{"compound": "HgGeNAs", "space_group": "P3m1", "system": "(11-20) slab, 5.8 Å film", "method": "PBEsol+D3(BJ)", "remark": "doubtful: it includes the strain energy of another functional's geometry", "γ_surf [J m-2]": 0.8}
{"compound": "PtAgCu2", "space_group": "Pmm2", "system": "(110) surface, 4.4 Å film", "method": "GGA-PBEsol", "γ_surf [J m-2]": 1.5}
{"compound": "NiPdSi2", "space_group": "P4mm", "system": "(110) slab, 4.6 Å film", "method": "GGA-PBE", "remark": "doubtful: it includes the strain energy of another functional's geometry", "γ_surf [J m-2]": 0.9}
{"compound": "LaMn2Si2", "space_group": "I4/mmm", "system": "(101) surface, 7.4 Å film", "method": "GGA-PBEsol", "γ_surf [J m-2]": 1.9}
{"compound": "TaGeSi", "space_group": "P3212", "system": "(0001) slab, 8.9 Å film", "method": "GGA-PBEsol", "γ_surf [J m-2]": 2.3}
{"compound": "monoclinic zirconium dioxide", "space_group": "P21/c", "system": "(100) slab, 10.1 Å film", "method": "MACE-MPA-0 (machine-learned potential)", "γ_surf [J m-2]": 1.3, "experiment": "ZrO2 (monoclinic, P21/c): mean surface energy 3.4 J/m² (surface enthalpy, anhydrous surface, averaged over facets, calorimetry on nanoparticles)"}
{"compound": "AgW3", "space_group": "Cmmm", "system": "(010) slab, 4.4 Å film", "method": "PET-MAD-S 1.6 (machine-learned potential)", "γ_surf [J m-2]": 2.5}
{"compound": "tetragonal silver thiogallate", "system": "(110) slab, 6.0 Å film", "method": "r²SCAN", "γ_surf [J m-2]": 0.5}
{"compound": "Ga2AlAs3", "space_group": "I-4m2", "system": "(100) surface, 10.2 Å film", "method": "LAK", "remark": "doubtful: it includes the strain energy of another functional's geometry", "γ_surf [J m-2]": 0.8}
{"compound": "NaCl-type strontium oxide", "system": "(001) slab, 7.8 Å film", "method": "SevenNet-0 (machine-learned potential)", "γ_surf [J m-2]": 0.5}
{"compound": "AlGaAs2", "space_group": "C2", "system": "(100) slab, 14.2 Å film", "method": "PET-OMat-S (machine-learned potential)", "γ_surf [J m-2]": 0.6}
{"compound": "FeB-type titanium monosilicide", "system": "(001) slab, 4.9 Å film", "method": "PET-OMat-S (machine-learned potential)", "γ_surf [J m-2]": 2.3}